Q: What does WC give for PbCa₂BaS in P4/mmm, tetragonal?
A: The bulk modulus is 37 GPa.

Q: What does r2SCAN give for MoW₃Se₃Te₅ in Pm, monoclinic (under uniaxial strain of -0.8% in the [010] direction)?
A: The near-Fermi-level density of states (DOS, window half-width ≈ 0.4 eV) is 0.224 states/eV per atom.

Q: What does r2SCAN+D3(BJ)+SOC give for V₂ZrN₃ in I4/mmm, tetragonal?
A: The near-Fermi-level density of states (DOS, window half-width ≈ 0.2 eV) is 0.617 states/eV per atom.

Task: estimate the PBEsol result for Ni₆TaHf in P6̄m2, hexagonal.
Answer: volume per atom 12 Å^3/atom

Task: estimate the PET-OMAD-S (machine-learned potential) result for Zn₆S₃Te₂Se in P31m, trigonal.
Answer: bulk modulus 62 GPa

Q: What does GW (G0W0@PBE) give for orthorhombic barium titanium oxide (under uniaxial strain of +3% in the [010] direction)?
A: The calculated energy gap is 4.0 eV.
Experimentally, unstrained BaTiO3 (tetragonal, P4mm) has a band gap of 3.2 eV.

Task: estimate the SevenNet-0 (machine-learned potential) result for Hf₃SnPb₂O₉ in P3̄m1, trigonal.
Answer: E_f -2.5 eV/atom

Q: What does HSE06@PBE give for BaPbSn2O6 in Amm2 (+1% biaxial strain in the (001) plane)?
A: The calculated energy gap is 2.0 eV.

Task: estimate the PBE result for CrNbTa₂N₄ in P3m1, trigonal (+2.4% (0001) biaxial strain) (remark: doubtful).
Answer: volume per atom 13 Å^3/atom

Task: estimate the PBEsol result for AgSrPO₄ in Cmcm, orthorhombic (using the CaAgPO₄ cell parameters).
Answer: electron effective mass m* 0.42 m₀

Task: estimate the LDA result for Pb₃SSeTe in P3m1, trigonal (remark: doubtful: the gap is so narrow that the bands may be inverted).
Answer: reciprocal of the direction-averaged inverse hole effective mass 0.089 m₀

Task: estimate the PBE result for YSc2AlN4 in I4/mmm (at 6 GPa).
Answer: volume per atom 11 Å^3/atom